Calculated properties

SiO2 (space group P3121), α-quartz structure, in uniaxial strain normal to (10-10), lateral lattice held by r2SCAN (remark: not checked against measurements) -> ideal strength σ_max normalised to the longitudinal elastic modulus 0.682